According to PET-MAD-S 1.6 (machine-learned potential), chalcopyrite MgSiAs₂ has a formation enthalpy of -0.41 eV per atom.
According to DFT-PBEsol, U₂SOTe₂ (P4̄m2) (m/n superlattice, m = 1, n = 1) has a formation enthalpy of -1.29 eV per atom.
According to DFT-PBEsol, Sr₃CaCuAgSb₂ (Pmm2) (m/n superlattice, m = 1, n = 1) has a formation enthalpy of -0.61 eV per atom.
At the DFT-PBEsol level, CrMnAsP (P21) (2 + 2 superlattice) shows a formation enthalpy of -0.47 eV per atom.